Computed values

r2SCAN predicts that Cd3AgHg11Te15 (space group C2) has a theoretical HOMO-LUMO gap of 0.000 eV. GFN1-xTB (tight binding) predicts that a substitutional aluminum impurity (site 2 of 2) in 4H-germanium (1/32 substitution) has a theoretical HOMO-LUMO gap of 0.000 eV. PBEsol gives CdZn2O3 (space group R3) a theoretical HOMO-LUMO gap of 0.157 eV. r2SCAN predicts that an indium substitutional on germanium (site 6 of 13) in SnGe13Si2 (space group P3m1) (x_In = 7.69%) has a theoretical HOMO-LUMO gap of 0.000 eV. r2SCAN predicts that Mo4SSe3Te4 (space group P3m1) has a theoretical HOMO-LUMO gap of 0.096 eV. HSE03 gives a neutral vacant sulfur site (site 4 of 4) in Pb5Sn2S4Se3 (space group C2) (calculated in a cell of 28 atoms) (remark: doubtful: the step to a band edge, which was taken from another method's bands, may not hold here) a theoretical HOMO-LUMO gap of 0.043 eV. B3LYP gives a rhenium substitutional on niobium in sulvanite copper niobium selenide (1/4 substitution) a theoretical HOMO-LUMO gap of 1.628 eV, a total spin magnetic moment of the cell of 2 μB and a largest on-site spin moment of 1.306 μB. PBEsol gives Ta2Nb2P3N (space group C2) a theoretical HOMO-LUMO gap of 0.000 eV. PBEsol predicts that chalcopyrite silver indium diselenide (space group I-42d) has a theoretical HOMO-LUMO gap of 0.030 eV. LDA gives a neutral native oxygen interstitial in cadmium(II) oxide (space group P42/mnm) (calculated in a cell of 32 atoms) a theoretical HOMO-LUMO gap of 0.000 eV. r2SCAN+rVV10 predicts that B2NAs (space group P-4m2) has a theoretical HOMO-LUMO gap of 0.051 eV. PBE predicts that hexagonal GeSb4Te7 (space group P-3m1) has a theoretical HOMO-LUMO gap of 0.033 eV. revPBE predicts that a chlorine substitutional on oxygen in Al6O (space group R-3m) (x_Cl = 12.5%) has a theoretical HOMO-LUMO gap of 0.000 eV. HSE06 gives In3As2Sb (space group P1) a theoretical HOMO-LUMO gap of 0.016 eV. PBE0 predicts that a bismuth substitutional on selenium (site 3 of 4) in W4S3Se4Te (space group P3m1) (1/12 substitution) (remark: doubtful) has a theoretical HOMO-LUMO gap of 0.000 eV. LDA predicts that a neutral vacant gallium site (next to 2 As and 2 P) in Ga3PAsSb (space group Imm2) (calculated in a cell of 30 atoms) has a theoretical HOMO-LUMO gap of 0.000 eV.